Calculated properties

| compound | case | method | remark | result |
|---|---|---|---|---|
| amorphous In-Ga-Zn oxide (In:Ga:Zn = 2:1:3) | Ga atom (bonded to 4 O; 3.48 Å from the defect) at interstitial H (charge -1; as H on metal; nearest metals Zn at 1.7 Å, Zn at 1.8 Å, Zn at 1.9 Å, Ga at 3.5 Å and In at 3.5 Å) | r²SCAN | such values missed their lab check; a learned potential made the glass; usually not the lowest form at this charge; includes a lasting rearrangement of the glass | quadrupole coupling C_Q of ⁷¹Ga 15.6 MHz; field-gradient asymmetry η 0.71 |
| amorphous In-Ga-Zn oxide (In:Ga:Zn = 1:4:1) | Ga atom (bonded to 4 O; 2.99 Å from the defect) at interstitial H (charge -1; as H on metal; nearest metals Ga at 1.8 Å, In at 1.9 Å, Ga at 2.8 Å, Ga at 3.0 Å and Zn at 3.2 Å) | HSE06 on r2SCAN geometries | such values missed their lab check; a learned potential made the glass; usually not the lowest form at this charge | quadrupole coupling C_Q of ⁷¹Ga 15.6 MHz |
| amorphous indium gallium oxide with an atomic In:Ga ratio of 1:5 | Ga atom (bonded to 5 O at 1.88 to 2.05 Å), sample 8, generated by quenching, no defect introduced | r2SCAN with semicore states | such values missed their lab check; a learned potential made the glass; the sign means little, as η is near 1 | quadrupole coupling C_Q of ⁷¹Ga 8.8 MHz |
| a-In–Ga–Zn–O with cation ratio In:Ga:Zn = 3:1:1 | Ga atom (bonded to 5 O at 1.82 to 2.14 Å), sample 7, generated by quenching, no defect introduced | r2SCAN with semicore states | such values missed their lab check; a learned potential made the glass | quadrupole coupling C_Q of ⁷¹Ga -31.1 MHz |
| amorphous Ga-Zn oxide (Ga:Zn = 1:1) | Ga atom (bonded to 4 O at 1.83 to 1.86 Å), defect-free, quenched sample 8 | LAK on r2SCAN geometries | such values missed their lab check; a learned potential made the glass | quadrupole coupling C_Q of ⁷¹Ga 5.8 MHz |
| a-In–Ga–Zn–O with cation ratio In:Ga:Zn = 5:1:3 | Ga atom (bonded to 5 O at 1.82 to 2.25 Å), sample 6, generated by quenching, no defect introduced | LAK on r2SCAN geometries | such values missed their lab check; a learned potential made the glass; the sign means little, as η is near 1 | quadrupole coupling C_Q of ⁷¹Ga -18.8 MHz |
| a-Ga2O3 | Ga atom (neighbours O at 1.89, 1.93, 1.96 and 2.01 Å; H at 1.66 Å; nearest metal Ga at 2.68 Å; 1.66 Å from the defect) at interstitial H (charge -1; as H on metal; nearest metals Ga at 1.7 Å, Ga at 1.9 Å, Ga at 2.8 Å, Ga at 3.2 Å and Ga at 3.3 Å) | HSE06 on r2SCAN geometries | such values missed their lab check; a learned potential made the glass; usually not the lowest form at this charge | quadrupole coupling C_Q of ⁷¹Ga -17.3 MHz; field-gradient asymmetry η 0.40 |
| amorphous gallium zinc oxide with an atomic Ga:Zn ratio of 2:1 | Ga atom (bonded to 4 O at 1.85 to 1.87 Å), sample 6, generated by quenching, no defect introduced | LAK on r2SCAN geometries | such values missed their lab check; a learned potential made the glass | quadrupole coupling C_Q of ⁷¹Ga 6.7 MHz |
| a-In–Ga–Zn–O with cation ratio In:Ga:Zn = 1:3:2 | Ga atom (bonded to 4 O; 3.57 Å from the defect) at an O vacancy (charge 0; the missing O was bonded to 1 Ga and 3 Zn; nearest metals Zn at 1.2 Å, Ga at 1.4 Å, Zn at 3.0 Å, Zn at 3.2 Å and Ga at 3.2 Å) | r²SCAN | such values missed their lab check; a learned potential made the glass; includes a lasting rearrangement of the glass | quadrupole coupling C_Q of ⁷¹Ga 23.2 MHz; field-gradient asymmetry η 0.69 |
| a-In–Ga–Zn–O with cation ratio In:Ga:Zn = 3:2:1 | Ga atom (bonded to 4 O; 3.33 Å from the defect) at interstitial H (charge +1; as a hydroxyl; nearest metals In at 2.5 Å, In at 2.5 Å, In at 2.6 Å, In at 3.1 Å and Ga at 3.3 Å) | LAK on r2SCAN geometries | such values missed their lab check; a learned potential made the glass | quadrupole coupling C_Q of ⁷¹Ga 22.9 MHz |
| amorphous gallium zinc oxide with an atomic Ga:Zn ratio of 1:2 | Ga atom (with a share of the trapped electrons; neighbours O at 1.83, 1.85 and 1.88 Å; nearest metal Zn at 2.70 Å; 1.62 Å from the defect) at an O vacancy (charge 0; the missing O was bonded to 1 Ga and 2 Zn; nearest metals Zn at 1.6 Å, Zn at 1.6 Å, Ga at 1.6 Å, Zn at 3.3 Å and Zn at 3.4 Å) | HSE06 on r2SCAN geometries | such values missed their lab check; a learned potential made the glass; the sign means little, as η is near 1 | quadrupole coupling C_Q of ⁷¹Ga -5.7 MHz; field-gradient asymmetry η 0.99 |
| a-In–Ga–Zn–O with cation ratio In:Ga:Zn = 1:3:6 | Ga atom (neighbours O at 1.82, 1.82 and 1.88 Å; H at 1.62 Å; nearest metal Zn at 2.85 Å; 1.62 Å from the defect) at an O vacancy holding one H (charge +1; as H on metal; the missing O was bonded to 1 Ga and 3 Zn; nearest metals Ga at 1.7 Å, Zn at 2.0 Å, Zn at 2.1 Å, Zn at 2.6 Å and Zn at 3.4 Å) | r²SCAN | such values missed their lab check; a learned potential made the glass | quadrupole coupling C_Q of ⁷¹Ga 10.2 MHz; field-gradient asymmetry η 0.25 |
| low-density amorphous structure of InGaZnO4 at 5.24 grams per cubic centimetre | Ga atom (bonded to 4 O; 3.90 Å from the defect) at an O vacancy with one H 3.7 Å away (charge -1; as H on metal; the missing O was bonded to 1 In and 2 Zn; the metals nearest to the vacant site are In at 1.7 Å, Zn at 1.8 Å, Zn at 1.9 Å, Zn at 2.5 Å and Zn at 3.2 Å) | r²SCAN | such values missed their lab check; a learned potential made the glass; metals trap two of the electrons, and in HSE06 such forms are almost never as stable as charge +1; the sign means little, as η is near 1 | quadrupole coupling C_Q of ⁷¹Ga 15.2 MHz; field-gradient asymmetry η 0.92 |
| amorphous In-Ga-Zn oxide (In:Ga:Zn = 1:2:1) | Ga atom (bonded to 4 O; 2.72 Å from the defect) at interstitial H (charge -1; as H on metal; nearest metals Ga at 1.6 Å, Ga at 2.7 Å, Ga at 2.9 Å, Zn at 3.2 Å and Zn at 3.4 Å) | LAK on r2SCAN geometries | such values missed their lab check; a learned potential made the glass; usually not the lowest form at this charge | quadrupole coupling C_Q of ⁷¹Ga -16.1 MHz |
| amorphous In-Ga oxide (In:Ga = 1:1) | Ga atom (bonded to 4 O at 1.79 to 1.89 Å), defect-free, quenched sample 8 | r2SCAN with semicore states | such values missed their lab check; a learned potential made the glass | quadrupole coupling C_Q of ⁷¹Ga -19.2 MHz |
| a-In–Ga–Zn–O with cation ratio In:Ga:Zn = 1:1:2 | Ga atom (bonded to 4 O; 1.55 Å from the defect) at an O vacancy (charge 0; the missing O was bonded to 2 In and 1 Ga; nearest metals Ga at 1.5 Å, In at 1.7 Å, In at 2.2 Å, Ga at 3.3 Å and Ga at 3.5 Å) | r²SCAN | such values missed their lab check; a learned potential made the glass | quadrupole coupling C_Q of ⁷¹Ga 6.0 MHz; field-gradient asymmetry η 0.81 |